Simulation summary

Bis(ethylcyclopentadienyl)ruthenium adsorbed on a full inhibitor layer of aniline (bound by aniline → C6H6N* + H*; 1.7 per nm²) on clean a-HfO$_2$ surface (1.19 nm² surface unit cell) was studied in ωB97M-V//r2SCAN+rVV10 (remark: not checked against measurements; crowded by its periodic images; one patch of a glass that a learned potential made), where its ΔE$_{ads}$ for the molecularly adsorbed state (negative = stable) equals -1.18 eV.
TaCl5 adsorbed on a full inhibitor layer of butanethiol (bound by BuSH → C4H9S* + ½ H2; 6.1 per nm²), less one molecule per cell, on bare (110) face of tungsten (1.48 nm² surface unit cell) was studied in optB88-vdW//r2SCAN+rVV10 (remark: not checked against measurements; it binds more strongly between the inhibitors; the adsorbed precursor is ionized, so this holds only at about one per cell; the reference layer relaxed to a lower form), where its ΔE$_{ads}$ for the molecularly adsorbed state (negative = stable) equals -1.12 eV.